formula & space group & functional & result \\
\hline
Na2NiMnO4 & P2/m & r²SCAN+U & mean atoms-in-molecules (AIM) basin volume for Na 7.5 Å^3; mean atoms-in-molecules (AIM) basin volume for Ni 8.9 Å^3; mean atoms-in-molecules (AIM) basin volume for Mn 6.9 Å^3; mean atoms-in-molecules (AIM) basin volume for O 12.4 Å^3 \\
Y$_{2}$Sc$_{5}$Ni$_{3}$ & Cmc2$_{1}$ & r2SCAN meta-GGA & total magnetic moment per atom 0.00 μB/atom \\
MnAl$_{6}$Si$_{2}$ & P$\bar{6}$2m & r2SCAN meta-GGA & density of electronic states at ε$_{F}$ 0.28 per eV per atom \\
SrCoCl$_{4}$ & I4$_{1}$/a & r²SCAN+U+rVV10 & V$_{zz}$ at the Sr nucleus -0.42 ×10²¹ V/m²; quadrupole asymmetry parameter for strontium 0.00; Sr NQCC (absolute value) 3.06 MHz; highest NQR transition frequency for Sr 0.511 MHz; V$_{zz}$ at the Co nucleus 2.95 ×10²¹ V/m²; quadrupole asymmetry parameter for cobalt 0.00 \\
Ba$_{4}$TiP$_{4}$ & P4$_{2}$/nmc & r²SCAN+rVV10 & convex hull distance ΔE$_{hull}$ 25 meV/atom; cohesive energy of the solid 4.41 eV/atom; density 4.19 g/cm3 \\
Sc$_{4}$RhAg$_{2}$In & R$\bar{3}$m & r2SCAN meta-GGA & mean atoms-in-molecules (AIM) basin volume for Sc 11.9 Å^3; mean atoms-in-molecules (AIM) basin volume for Rh 29.5 Å^3; mean atoms-in-molecules (AIM) basin volume for Ag 25.8 Å^3; mean atoms-in-molecules (AIM) basin volume for In 28.7 Å^3 \\
K$_{2}$MnI$_{2}$Br$_{4}$ & C2/m & r²SCAN+U+rVV10 & calculated band gap of the insulating spin channel 2.91 eV \\
NaBi$_{3}$V$_{2}$O$_{10}$ & P1 & r2SCAN meta-GGA & compression modulus 43 GPa \\
Sc$_{4}$AgGaAl$_{2}$ & R$\bar{3}$m & r2SCAN meta-GGA & G-modulus 37.5 GPa; E-modulus 97.8 GPa; Poisson's coefficient ν 0.30; density 4.39 g/cm3; hydrostatic bulk modulus 83.1 GPa; A$_{U}$ 5.0 \\
AcCrGeO$_{6}$ & P$\bar{3}$1c & HSE06 hybrid DFT & max abs(m) in Cr atomic spheres 1.00 Bohr magnetons \\
TiAgAl2 & P4/mmm & r2SCAN meta-GGA & interband ε$_{2}$ averaged over 800–2500 nm 26 \\
Tb$_{2}$Fe$_{17}$N$_{3}$ & R$\bar{3}$m & r2SCAN meta-GGA & number of 5d electrons per terbium atom in filled states 2.2; occupied Tb 5d band center relative to the Fermi level -2.71 eV; number of 3d electrons per iron atom in filled states 6.7; occupied Fe 3d band center relative to the Fermi level -2.69 eV; number of 2p electrons per nitrogen atom in filled states 4.3; occupied N 2p band center relative to the Fermi level -5.54 eV \\